Calculated properties

thermal ALD of Rh on Rh(111) from [RhCl(CO)2]2, then B2H6, doses: 10 Pa for 2 s then 100 Pa for 10 s, with 5 s purges | a mean-field microkinetic model on RPBE//rev-vdW-DF2 (worse than guessing on published processes) (remark: this model missed its lab check; the model has no sink for the precursor's carbon, so any that stays limits growth; saturation is unsure, as dense layers rebuild the surface; unlimited, CVD-like growth from an endless supply of gas) | net areal density of Rh atoms added per cycle at 300 °C 610 atoms/nm²